{"formula": "melt-quenched amorphous InGaZnO₄ (quench rate 3 K/ps)", "case": "Ga atom (neighbours O at 1.80, 1.81 and 1.86 Å; H at 1.67 Å; nearest metal Zn at 3.05 Å; 1.67 Å from the defect) at an O vacancy holding two H (charge +2; as one H on metal and a hydroxyl; the missing O was bonded to 2 In, 1 Ga and 1 Zn; nearest metals Ga at 1.9 Å, Zn at 2.1 Å, In at 2.3 Å, In at 2.5 Å and Zn at 3.3 Å)", "xc": "HSE06 on r2SCAN geometries", "remark": "such values missed their lab check; a learned potential made the glass; the sign means little, as η is near 1", "C_Q(⁷¹Ga) [MHz]": 15.2, "electric-field-gradient (EFG) asymmetry η": 0.94}
{"formula": "amorphous In-Ga-Zn oxide (In:Ga:Zn = 1:2:1)", "case": "Ga atom (bonded to 5 O; 3.75 Å from the defect) at an O vacancy holding one H (charge -1; as H on metal; the missing O was bonded to 1 In, 1 Ga and 1 Zn; nearest metals Ga at 1.7 Å, In at 2.1 Å, Zn at 2.5 Å, Ga at 2.9 Å and Ga at 3.1 Å)", "xc": "HSE06 on r2SCAN geometries", "remark": "such values missed their lab check; a learned potential made the glass; it may ionize in a larger cell; metals trap two of the electrons, and in HSE06 such forms are almost never as stable as charge +1", "C_Q(⁷¹Ga) [MHz]": 7.0}